Calculated properties

At the r2SCAN+U level, YCoW2O8 in P-1 shows an energy of formation of -2.47 eV per atom. At the DFT (r2SCAN) level, PtLi2 in P6/mmm, no. 191 shows an energy of formation of -0.56 eV per atom. According to DFT (r2SCAN), MgNi2O3 in I4/mmm has an energy of formation of -1.77 eV per atom. At the DFT (r2SCAN) level, YAlCO in P63mc shows an energy of formation of -1.84 eV per atom. According to DFT (r2SCAN), Ga2Fe6B in Fm-3m, no. 225 has an energy of formation of -0.02 eV per atom. At the DFT (r2SCAN) level, Nb2BiO6F in Imma, no. 74 shows an energy of formation of -2.54 eV per atom. At the DFT (r2SCAN) level, CaPtGe in Pnma shows an energy of formation of -0.99 eV per atom. According to DFT (r2SCAN), HfNb3 in Fm-3m has an energy of formation of 0.08 eV per atom. According to DFT (r2SCAN), Nd3Cu3Bi4 in I-43d has an energy of formation of -0.69 eV per atom. At the DFT (r2SCAN) level, In3NbTi4 in I4/mmm, no. 139 shows an energy of formation of -0.23 eV per atom. According to r2SCANh, CuRa2TeO6 in I4/mmm, no. 139 has an energy of formation of -1.92 eV per atom. At the DFT (r2SCAN) level, CoFeB in Fmmm, no. 69 shows an energy of formation of -0.21 eV per atom. According to r2SCAN+rVV10, La2SrTe4 in I-42d, no. 122 has an energy of formation of -1.93 eV per atom. At the r2SCAN+rVV10 level, GaCu2Sr in R-3m, no. 166 shows an energy of formation of -0.27 eV per atom. At the revTPSS level, Tc2FeAl3 in Pmmm shows an energy of formation of -0.24 eV per atom. According to DFT (r2SCAN), Ca2LiSi2 in P4/mbm, no. 127 has an energy of formation of -0.43 eV per atom. At the DFT (r2SCAN) level, L12 Cu3Pd in Pm-3m, no. 221 shows an energy of formation of -0.10 eV per atom. According to DFT (r2SCAN), Cu4Sr3Ge4 in Immm, no. 71 has an energy of formation of -0.33 eV per atom. At the DFT (r2SCAN) level, Ti2Sn3O10 in Cmm2 shows an energy of formation of -2.42 eV per atom. At the r2SCAN+U level, CaV2P2O8 in C2/c, no. 15 shows an energy of formation of -2.69 eV per atom. According to DFT (r2SCAN), ReLaBa2O6 in Fm-3m, no. 225 has an energy of formation of -2.81 eV per atom. At the DFT-PBEsol level, half-Heusler BiNiY in F-43m, no. 216 shows an energy of formation of -0.73 eV per atom. According to r2SCAN+U, Mn2GaO2(BO3) in Pbam has an energy of formation of -2.26 eV per atom. According to DFT (r2SCAN), Sr5B3O9Br in C2221, no. 20 has an energy of formation of -3.04 eV per atom.